Calculated properties

| Compound | Case | Functional | Remark | Log10 of the uptake rate on W(110) over that on HfO2 (250 °C) |
|---|---|---|---|---|
| bare W(110) as against amorphous HfO₂ with 6.7 × 10¹⁴ OH/cm² | initial uptake of MoO2Cl2 after the inhibitor (dimethylamino)trimethylsilane (100 Pa; a layer with a one-molecule gap in each cell wherever it stays), partial pressure of the precursor: 10 Pa | transition-state theory on rev-vdW-DF2//r2SCAN+rVV10 (no better than guessing on published processes) | this method missed its lab check on sticking probabilities; first steps on ideal surfaces, not a film's selectivity; one patch of a glass that a learned potential made; this approach missed its lab check on selectivity; uptake on W(110) may be too high | 0.6 |